First-principles data

bare Pt(111) surface, MoCl5 adsorbed on a full inhibitor layer of trimethoxy(propyl)silane (bound by Si(nPr)(OMe)3 → SiC6H15O3* + ½ H2; 1.8 per nm²), in-plane cell area 1.67 nm² by rev-vdW-DF2//r2SCAN+rVV10 (remark: not checked against measurements; it binds more strongly between the inhibitors; the adsorbed precursor is ionized, so this holds only at about one per cell) -> molecular adsorption energy (negative if bound) -1.12 eV
zirconium carbosulfide MAX phase, r2SCAN-relaxed structure by r2SCAN + spin-orbit coupling -> product ρλ of resistivity and mean free path (constant mean free path, along a) 24.6 ×10⁻¹⁶ Ω m², product ρλ of resistivity and mean free path (constant mean free path, along c) 51.8 ×10⁻¹⁶ Ω m², product ρλ of resistivity and mean free path (constant mean free path, from the conductivity's mean over directions) 29.9 ×10⁻¹⁶ Ω m²